We ran r2SCAN meta-GGA on orthorhombic CaLaRh$_{2}$As$_{2}$ (Imm2, #44) and found that its color coordinate L* is 78, its a* (CIELAB colour) is -2, its CIELAB b* is 7 and its CIELAB chroma C* is 8. We ran r2SCAN meta-GGA on CuInGa (P42/mmc) and found that its color coordinate L* is 90, its a* (CIELAB colour) is 0.00, its CIELAB b* is -2 and its CIELAB chroma C* is 2. When PtZn2Al (Pmmn) is calculated with r2SCAN meta-GGA, the color coordinate L* is 79, the a* (CIELAB colour) is 1, the CIELAB b* is 0.00 and the CIELAB chroma C* is 1. When monoclinic Ag$_{6}$Au$_{3}$In$_{2}$ (C2/m, #12) is calculated with r2SCAN meta-GGA, the color coordinate L* is 90, the a* (CIELAB colour) is 2, the CIELAB b* is 9 and the CIELAB chroma C* is 9. When tetragonal SrCu$_{9}$Si$_{4}$ (I4/mcm, #140) is calculated with r2SCAN meta-GGA, the color coordinate L* is 81, the a* (CIELAB colour) is -3, the CIELAB b* is 3 and the CIELAB chroma C* is 4. We ran r2SCAN meta-GGA on cubic Laves phase LuFe$_{2}$ and found that its color coordinate L* is 81, its a* (CIELAB colour) is -1, its CIELAB b* is 6 and its CIELAB chroma C* is 7. When Sr3YPd8 (R3m) is calculated with r2SCAN meta-GGA, the color coordinate L* is 79, the a* (CIELAB colour) is 2, the CIELAB b* is 7 and the CIELAB chroma C* is 7. We ran r2SCAN meta-GGA on hexagonal Nb$_{4}$GaC$_{2}$Sb (P$\bar{6}$m2, #187) and found that its color coordinate L* is 78, its a* (CIELAB colour) is 1, its CIELAB b* is 0.00 and its CIELAB chroma C* is 1. We ran r2SCAN meta-GGA on orthorhombic V$_{6}$MoFe (Cmmm, #65) and found that its color coordinate L* is 81, its a* (CIELAB colour) is 1, its CIELAB b* is 3 and its CIELAB chroma C* is 3. When Pd5In (C2/m) is calculated with r2SCAN meta-GGA, the color coordinate L* is 82, the a* (CIELAB colour) is 1, the CIELAB b* is 4 and the CIELAB chroma C* is 4. When hexagonal Mg$_{15}$Bi (P$\bar{6}$m2, #187) is calculated with r2SCAN meta-GGA, the color coordinate L* is 95, the a* (CIELAB colour) is 0.00, the CIELAB b* is 0.00 and the CIELAB chroma C* is 0.00. When Chevrel-phase DyMo$_{6}$Se$_{8}$ is calculated with r2SCAN meta-GGA, the color coordinate L* is 72, the a* (CIELAB colour) is 1, the CIELAB b* is 2 and the CIELAB chroma C* is 2. When RuZnGe4 (I4/mcm) is calculated with r2SCAN meta-GGA, the color coordinate L* is 80, the a* (CIELAB colour) is 1, the CIELAB b* is -1 and the CIELAB chroma C* is 1. When LuTiGe (P4/nmm) is calculated with r2SCAN meta-GGA, the color coordinate L* is 75, the a* (CIELAB colour) is 0.00, the CIELAB b* is -4 and the CIELAB chroma C* is 4. We ran r2SCAN meta-GGA on tetragonal RuPtGa$_{2}$ (P4/mmm, #123) and found that its color coordinate L* is 74, its a* (CIELAB colour) is 4, its CIELAB b* is 3 and its CIELAB chroma C* is 5. We ran r²SCAN+rVV10 on SbAs3 (R-3m) and found that its color coordinate L* is 77, its a* (CIELAB colour) is 2, its CIELAB b* is 0.00 and its CIELAB chroma C* is 2. We ran r2SCAN meta-GGA on rhombohedral Mn$_{2}$AuC (R$\bar{3}$m, #166) and found that its color coordinate L* is 77, its a* (CIELAB colour) is 4, its CIELAB b* is 6 and its CIELAB chroma C* is 7. When Ta2Ni (Fmmm) is calculated with r2SCAN meta-GGA, the color coordinate L* is 82, the a* (CIELAB colour) is 1, the CIELAB b* is 10 and the CIELAB chroma C* is 10. We ran r2SCAN meta-GGA on AcAsO (Cmcm) and found that its color coordinate L* is 48, its a* (CIELAB colour) is 22, its CIELAB b* is -11 and its CIELAB chroma C* is 25. We ran r2SCAN meta-GGA on orthorhombic Ba$_{2}$Ni$_{2}$Ag (Immm, #71) and found that its color coordinate L* is 76, its a* (CIELAB colour) is -1, its CIELAB b* is -1 and its CIELAB chroma C* is 2. When GeP (P-3m1) is calculated with r²SCAN+rVV10, the color coordinate L* is 67, the a* (CIELAB colour) is 1, the CIELAB b* is 0.00 and the CIELAB chroma C* is 1. We ran r2SCAN meta-GGA on tetragonal Ti$_{2}$Cu (I4/mmm, #139) and found that its color coordinate L* is 83, its a* (CIELAB colour) is -4, its CIELAB b* is 5 and its CIELAB chroma C* is 6. When tetragonal Ti$_{4}$Ir$_{5}$Al (P4/mmm, #123) is calculated with r2SCAN meta-GGA, the color coordinate L* is 73, the a* (CIELAB colour) is -1, the CIELAB b* is -6 and the CIELAB chroma C* is 6. We ran r2SCAN meta-GGA on Ta4NbGe3 (I4/mcm) and found that its color coordinate L* is 78, its a* (CIELAB colour) is 2, its CIELAB b* is 1 and its CIELAB chroma C* is 2.